Relaxed structures from a DFT study of Si on P's site at the In core of the Lomer edge dislocation in InP (F-43m)

They can include metastable forms and reference structures, such as a clean host or a free molecule. Learned potentials proposed many of the starting structures, and made any amorphous part.

The defect in the dipole's cell (In280P279Si, charge +2, net moment 1 μB), relaxed in r2SCAN:
560
Lattice="20.6708 -20.9767 -2.0937 20.6722 20.9767 2.0832 0 0 16.707" pbc="T T T"
In 20.715 -18.764 -0.006
P 22.872 -17.26 -0.006
P 18.737 -17.216 -0.005
In 21.267 -12.775 -0.005
In 25.401 -12.801 -0.007
In 17.221 -12.668 -0.003
In 13.136 -12.467 -0.003
P 23.348 -11.261 -0.006
P 27.553 -11.338 -0.007
P 19.283 -11.204 -0.004
P 11.022 -11.117 -0.002
P 15.241 -11.123 -0.003
In 8.912 -6.974 -0.001
In 13.124 -6.985 -0.003
In 17.194 -6.84 -0.003
In 21.203 -6.744 -0.005
In 25.357 -6.733 -0.006
In 29.583 -6.643 -0.007
In 33.806 -6.642 -0.008
P 11.025 -5.636 -0.002
P 6.927 -5.452 -0.001
P 15.097 -5.44 -0.003
P 19.119 -5.227 -0.004
P 23.231 -5.223 -0.005
P 27.411 -5.171 -0.007
P 35.976 -5.171 -0.008
P 31.694 -5.055 -0.008
In 9.199 -1.516 -0.001
In 12.896 -1.499 -0.003
In 1.59 -0.764 0
In 5.795 -0.806 -0.002
In 16.381 -0.825 -0.003
In 20.488 -0.768 -0.004
In 24.687 -0.736 -0.005
In 38.713 -0.735 -0.009
In 28.968 -0.65 -0.007
In 34.426 -0.649 -0.008
P 20.235 -20.208 2.083
In 19.011 -15.753 2.084
In 23.13 -15.782 2.081
P 21.113 -14.251 2.083
P 25.279 -14.299 2.09
P 17.123 -14.094 2.086
In 19.299 -9.759 2.085
In 23.365 -9.759 2.082
In 27.549 -9.787 2.081
In 11.02 -9.722 2.086
In 15.238 -9.731 2.086
P 8.911 -8.363 2.088
P 13.134 -8.368 2.089
P 17.266 -8.256 2.085
P 25.448 -8.25 2.082
P 21.31 -8.219 2.084
P 29.619 -8.195 2.082
In 11.017 -4.278 2.089
In 6.993 -4.06 2.105
In 15.008 -4.041 2.094
In 18.9 -3.769 2.085
In 23.015 -3.74 2.083
In 27.261 -3.66 2.081
In 36.13 -3.659 2.079
In 31.696 -3.506 2.081
P 5.249 -2.275 2.072
P 16.775 -2.273 2.088
P 20.872 -2.219 2.086
P 25.04 -2.206 2.083
P 38.348 -2.205 2.078
P 29.362 -2.116 2.082
P 34.027 -2.116 2.08
In 8.549 2.041 2.129
In 13.494 2.065 2.123
In 4.235 2.195 2.087
In 17.822 2.202 2.096
In 22.008 2.214 2.085
In 26.102 2.246 2.083
In 37.291 2.245 2.079
In 29.919 2.752 2.081
In 33.472 2.752 2.081
P 11.044 3.274 2.115
P 6.479 3.628 2.107
P 15.569 3.618 2.082
P 19.851 3.722 2.085
P 23.984 3.762 2.083
P 27.81 4.064 2.081
P 35.581 4.063 2.08
P 31.695 4.465 2.081
In 8.946 8.028 2.086
In 13.103 8.04 2.087
In 17.315 8.179 2.086
In 21.449 8.199 2.084
In 25.498 8.312 2.082
In 29.581 8.51 2.082
P 11.022 9.624 2.087
P 15.166 9.645 2.086
P 19.367 9.713 2.085
P 23.432 9.768 2.083
P 27.477 9.856 2.082
In 25.509 14.127 2.082
In 17.361 14.246 2.085
In 21.51 14.23 2.084
P 23.588 15.744 2.083
P 19.483 15.754 2.084
P 9.097 -2.712 2.173
P 12.912 -2.649 2.177
In 20.712 -18.765 4.171
P 22.868 -17.256 4.172
P 18.735 -17.217 4.172
In 21.265 -12.775 4.172
In 25.396 -12.79 4.174
In 17.219 -12.666 4.174
In 13.135 -12.467 4.175
P 23.343 -11.256 4.173
P 27.551 -11.333 4.172
P 19.281 -11.204 4.173
P 11.022 -11.116 4.176
P 15.239 -11.12 4.177
In 8.924 -6.974 4.179
In 13.12 -6.983 4.182
In 17.193 -6.84 4.175
In 21.201 -6.742 4.172
In 25.356 -6.731 4.17
In 29.582 -6.641 4.169
In 33.806 -6.64 4.169
P 11.028 -5.633 4.187
P 6.927 -5.464 4.195
P 15.097 -5.443 4.184
P 19.117 -5.226 4.174
P 23.23 -5.222 4.172
P 27.411 -5.17 4.17
P 35.976 -5.17 4.168
P 31.694 -5.054 4.169
In 9.62 -1.178 4.166
In 12.35 -1.139 4.195
In 1.569 -0.765 4.175
In 5.702 -0.85 4.17
In 16.323 -0.834 4.179
In 20.476 -0.763 4.173
In 24.684 -0.736 4.171
In 38.706 -0.736 4.167
In 28.967 -0.65 4.17
In 34.423 -0.65 4.168
P 7.909 0.636 4.2
P 14.109 0.635 4.177
P 3.753 0.746 4.174
P 18.285 0.745 4.173
P 22.48 0.769 4.172
P 26.697 0.825 4.171
P 36.692 0.825 4.167
P 30.578 1.372 4.169
P 32.811 1.371 4.169
In 11.037 4.868 4.186
In 6.655 5.125 4.183
In 15.381 5.118 4.176
In 19.588 5.198 4.174
In 23.708 5.225 4.172
In 27.695 5.495 4.17
In 35.695 5.494 4.169
In 31.695 5.815 4.169
P 8.92 6.468 4.18
P 13.136 6.481 4.183
P 17.43 6.666 4.174
P 21.604 6.724 4.173
P 25.595 6.883 4.171
P 29.588 7.123 4.17
P 33.802 7.123 4.169
In 11.023 11.187 4.175
In 15.169 11.195 4.174
In 19.348 11.216 4.173
In 23.411 11.212 4.172
In 27.479 11.25 4.172
P 17.269 12.728 4.174
P 25.442 12.712 4.173
P 13.096 12.782 4.174
P 21.401 12.753 4.172
In 19.705 17.239 4.171
In 23.815 17.206 4.173
P 21.843 18.758 4.17
In 11.018 -4.211 6.247
P 9.096 -2.63 6.212
P 12.932 -2.615 6.209
P 20.243 -20.209 6.261
In 19.012 -15.754 6.261
In 23.129 -15.78 6.26
P 21.113 -14.25 6.26
P 25.283 -14.304 6.259
P 17.124 -14.096 6.261
In 19.298 -9.759 6.262
In 23.362 -9.754 6.26
In 27.548 -9.782 6.259
In 31.693 -9.786 6.258
In 11.021 -9.723 6.266
In 15.234 -9.727 6.267
P 8.915 -8.36 6.271
P 13.131 -8.364 6.274
P 17.266 -8.257 6.263
P 21.307 -8.216 6.261
P 25.446 -8.248 6.259
P 29.619 -8.193 6.258
In 7.03 -4.032 6.272
In 14.996 -4.019 6.27
In 18.897 -3.766 6.263
In 23.012 -3.738 6.261
In 27.26 -3.66 6.259
In 36.13 -3.659 6.257
In 31.695 -3.506 6.258
P 5.254 -2.277 6.267
P 16.777 -2.269 6.266
P 20.87 -2.217 6.261
P 25.039 -2.206 6.26
P 38.348 -2.205 6.256
P 29.362 -2.116 6.259
P 34.026 -2.116 6.257
In 8.521 2.027 6.266
In 13.505 2.042 6.26
In 4.222 2.192 6.259
In 17.819 2.195 6.259
In 22.005 2.213 6.26
In 26.1 2.245 6.259
In 37.29 2.244 6.256
In 29.918 2.751 6.257
In 33.471 2.751 6.257
P 11.021 3.243 6.26
P 6.474 3.618 6.27
P 15.565 3.614 6.266
P 19.846 3.718 6.261
P 23.981 3.76 6.26
P 27.809 4.062 6.258
P 35.58 4.062 6.257
P 31.694 4.464 6.257
In 8.945 8.036 6.265
In 13.105 8.044 6.268
In 17.314 8.179 6.262
In 21.448 8.199 6.261
In 25.499 8.313 6.26
In 29.581 8.51 6.259
P 11.023 9.627 6.265
P 15.168 9.647 6.265
P 19.367 9.712 6.261
P 23.431 9.767 6.26
P 27.479 9.857 6.261
In 25.506 14.121 6.268
In 17.362 14.248 6.261
In 21.508 14.229 6.261
P 23.588 15.742 6.261
P 19.484 15.755 6.26
P 22.868 -17.256 8.348
P 18.735 -17.216 8.349
In 21.266 -12.776 8.349
In 25.396 -12.791 8.345
P 23.344 -11.256 8.347
P 27.551 -11.333 8.346
P 19.282 -11.204 8.35
In 21.201 -6.742 8.35
In 25.355 -6.731 8.348
In 29.582 -6.641 8.348
In 33.806 -6.64 8.346
P 19.117 -5.227 8.35
P 23.229 -5.222 8.349
P 27.41 -5.17 8.348
P 35.976 -5.17 8.346
P 31.693 -5.054 8.346
In 20.466 -0.764 8.349
In 24.68 -0.736 8.348
In 38.709 -0.736 8.345
In 28.966 -0.65 8.347
In 34.424 -0.65 8.345
P 18.27 0.749 8.35
P 22.471 0.768 8.349
P 26.694 0.824 8.348
P 36.694 0.825 8.344
P 30.577 1.371 8.346
P 32.811 1.371 8.346
In 19.584 5.195 8.349
In 23.706 5.224 8.348
In 27.694 5.494 8.346
In 35.696 5.493 8.345
In 31.695 5.813 8.346
P 17.429 6.667 8.35
P 21.601 6.722 8.348
P 25.594 6.881 8.347
P 29.588 7.121 8.346
P 33.802 7.121 8.345
In 19.347 11.215 8.35
P 21.4 12.752 8.349
In 19.704 17.238 8.35
In 23.811 17.202 8.349
P 21.843 18.759 8.348
In 20.712 -18.765 8.35
In 17.222 -12.669 8.35
In 13.136 -12.47 8.351
P 11.023 -11.121 8.351
P 15.242 -11.127 8.351
In 8.938 -6.954 8.352
In 13.101 -6.954 8.351
In 17.19 -6.837 8.35
P 11.02 -5.577 8.352
P 6.936 -5.45 8.352
P 15.096 -5.438 8.351
In 9.517 -1.374 8.352
In 12.499 -1.366 8.351
In 1.576 -0.768 8.354
In 5.719 -0.841 8.353
In 16.307 -0.829 8.35
P 7.989 0.609 8.352
P 14.037 0.615 8.351
P 3.767 0.75 8.353
In 11.021 4.842 8.351
In 6.659 5.121 8.353
In 15.378 5.122 8.35
P 8.92 6.465 8.352
P 13.123 6.468 8.351
In 15.171 11.199 8.351
In 23.409 11.209 8.35
In 27.484 11.252 8.351
P 17.27 12.73 8.35
P 25.441 12.705 8.354
P 13.096 12.784 8.351
P 20.236 -20.208 10.438
In 19.012 -15.754 10.439
In 23.13 -15.782 10.439
P 21.114 -14.251 10.438
P 25.28 -14.3 10.429
P 17.124 -14.096 10.439
In 19.299 -9.76 10.438
In 23.365 -9.759 10.438
In 27.548 -9.787 10.437
In 11.021 -9.723 10.437
In 15.235 -9.727 10.434
P 8.915 -8.36 10.433
P 13.131 -8.364 10.428
P 17.267 -8.257 10.437
P 25.447 -8.25 10.436
P 21.31 -8.219 10.438
P 29.619 -8.195 10.435
In 7.029 -4.032 10.433
In 14.996 -4.019 10.431
In 18.897 -3.766 10.437
In 23.012 -3.738 10.437
In 27.26 -3.66 10.436
In 36.13 -3.659 10.434
In 31.695 -3.506 10.435
P 5.253 -2.277 10.439
P 16.777 -2.269 10.435
P 20.87 -2.217 10.437
P 25.039 -2.205 10.436
P 38.348 -2.205 10.433
P 29.362 -2.116 10.435
P 34.026 -2.116 10.434
In 8.521 2.027 10.439
In 13.504 2.042 10.441
In 4.223 2.192 10.448
In 17.819 2.195 10.44
In 22.005 2.213 10.437
In 26.1 2.245 10.436
In 37.29 2.244 10.433
In 29.918 2.751 10.434
In 33.471 2.751 10.434
P 11.021 3.243 10.442
P 6.474 3.618 10.435
P 15.565 3.614 10.435
P 19.846 3.718 10.437
P 23.981 3.76 10.437
P 27.809 4.062 10.435
P 35.58 4.062 10.434
P 31.695 4.464 10.434
In 8.945 8.036 10.439
In 13.105 8.045 10.434
In 17.313 8.179 10.438
In 21.446 8.196 10.437
In 25.497 8.31 10.436
In 29.581 8.506 10.435
P 11.022 9.628 10.438
P 15.167 9.648 10.436
P 19.366 9.712 10.438
P 23.429 9.763 10.436
P 27.478 9.852 10.436
In 25.515 14.131 10.436
In 17.362 14.247 10.439
In 21.509 14.228 10.437
P 23.59 15.742 10.437
P 19.485 15.754 10.438
In 11.018 -4.211 10.456
P 9.095 -2.63 10.492
P 12.931 -2.614 10.494
In 20.716 -18.765 12.527
P 22.873 -17.26 12.527
P 18.737 -17.217 12.527
In 21.267 -12.776 12.526
In 25.401 -12.801 12.526
In 17.22 -12.666 12.526
In 13.136 -12.467 12.527
P 23.348 -11.261 12.525
P 27.553 -11.338 12.524
P 19.283 -11.204 12.527
P 11.023 -11.116 12.527
P 15.24 -11.121 12.524
In 8.923 -6.974 12.525
In 13.12 -6.983 12.52
In 17.194 -6.84 12.525
In 21.202 -6.743 12.526
In 25.356 -6.732 12.525
In 29.582 -6.643 12.524
In 33.806 -6.641 12.523
P 11.027 -5.633 12.516
P 6.927 -5.464 12.51
P 15.097 -5.443 12.517
P 19.118 -5.227 12.525
P 23.23 -5.223 12.525
P 27.411 -5.171 12.524
P 35.976 -5.17 12.522
P 31.693 -5.054 12.523
In 9.62 -1.178 12.537
In 12.349 -1.139 12.508
In 1.569 -0.765 12.533
In 5.702 -0.849 12.536
In 16.323 -0.833 12.522
In 20.476 -0.763 12.525
In 24.684 -0.736 12.525
In 38.706 -0.735 12.522
In 28.967 -0.65 12.524
In 34.424 -0.65 12.522
P 7.909 0.636 12.507
P 14.109 0.635 12.524
P 3.753 0.746 12.533
P 18.284 0.745 12.526
P 22.479 0.769 12.525
P 26.697 0.825 12.525
P 36.692 0.825 12.521
P 30.578 1.372 12.523
P 32.811 1.371 12.523
In 11.037 4.869 12.515
In 6.655 5.125 12.524
In 15.38 5.118 12.524
In 19.587 5.197 12.525
In 23.707 5.224 12.525
In 27.694 5.494 12.524
In 35.696 5.493 12.523
In 31.696 5.813 12.523
P 8.92 6.469 12.524
P 13.136 6.481 12.519
P 17.43 6.665 12.526
P 21.603 6.723 12.526
P 25.595 6.881 12.524
P 29.589 7.121 12.524
P 33.802 7.121 12.523
In 11.023 11.187 12.529
In 15.169 11.195 12.527
In 19.347 11.215 12.526
In 23.409 11.208 12.522
In 27.484 11.252 12.52
P 17.268 12.728 12.527
P 25.441 12.705 12.518
P 13.096 12.782 12.528
P 21.4 12.751 12.525
In 19.704 17.238 12.527
In 23.81 17.202 12.525
P 21.843 18.758 12.526
P 9.097 -2.711 14.532
P 12.912 -2.65 14.526
P 20.249 -20.212 14.614
In 19.012 -15.753 14.614
In 23.133 -15.781 14.614
P 21.115 -14.251 14.614
P 25.291 -14.312 14.613
P 17.124 -14.094 14.615
In 19.299 -9.759 14.615
In 23.366 -9.76 14.613
In 27.549 -9.788 14.612
In 11.02 -9.722 14.616
In 15.238 -9.731 14.615
P 8.911 -8.362 14.616
P 13.134 -8.368 14.613
P 17.266 -8.256 14.615
P 25.448 -8.251 14.613
P 21.311 -8.219 14.614
P 29.619 -8.197 14.612
In 11.017 -4.278 14.614
In 6.993 -4.061 14.599
In 15.008 -4.041 14.608
In 18.9 -3.769 14.614
In 23.015 -3.74 14.613
In 27.261 -3.661 14.612
In 36.13 -3.659 14.611
In 31.696 -3.506 14.611
P 5.249 -2.275 14.633
P 16.775 -2.273 14.613
P 20.872 -2.219 14.612
P 25.04 -2.206 14.613
P 38.348 -2.205 14.61
P 29.362 -2.116 14.612
P 34.027 -2.116 14.611
In 8.555 2.043 14.575
In 13.496 2.064 14.579
In 4.236 2.195 14.62
In 17.822 2.202 14.604
In 22.007 2.214 14.612
In 26.102 2.245 14.613
In 37.291 2.244 14.61
In 29.919 2.751 14.612
In 33.472 2.751 14.611
P 11.046 3.276 14.587
P 6.48 3.627 14.599
P 15.569 3.618 14.619
P 19.85 3.722 14.614
P 23.983 3.761 14.614
P 27.81 4.063 14.612
P 35.581 4.062 14.611
P 31.696 4.464 14.612
In 8.946 8.028 14.619
In 13.103 8.04 14.615
In 17.314 8.179 14.614
In 21.449 8.198 14.614
In 25.499 8.313 14.611
In 29.581 8.51 14.611
P 11.022 9.624 14.616
P 15.166 9.645 14.615
P 19.367 9.712 14.614
P 23.431 9.767 14.613
P 27.479 9.857 14.61
In 25.505 14.121 14.604
In 17.361 14.246 14.616
In 21.508 14.229 14.614
P 23.588 15.741 14.613
P 19.483 15.754 14.615
P 3.787 0.736 16.707
Si 8.098 0.696 16.705
P 14.076 0.667 16.705
P 18.306 0.77 16.703
P 22.483 0.772 16.702
P 26.699 0.826 16.702
P 36.696 0.824 16.698
P 30.579 1.371 16.7
P 32.812 1.371 16.7
In 11.034 4.844 16.706
In 6.665 5.1 16.706
In 15.382 5.126 16.704
In 19.588 5.197 16.703
In 23.708 5.225 16.702
In 27.695 5.495 16.7
In 35.696 5.494 16.699
In 31.696 5.815 16.7
P 8.924 6.457 16.706
P 13.13 6.473 16.705
P 17.433 6.669 16.704
P 21.604 6.724 16.703
P 25.595 6.884 16.7
P 29.589 7.123 16.7
P 33.802 7.123 16.699
In 11.023 11.186 16.705
In 15.169 11.194 16.704
In 19.348 11.215 16.703
In 23.411 11.212 16.701
In 27.479 11.25 16.7
P 17.269 12.727 16.704
P 25.442 12.712 16.699
P 13.096 12.781 16.705
P 21.4 12.752 16.703
In 19.705 17.239 16.704
In 23.814 17.206 16.7
P 21.843 18.758 16.704
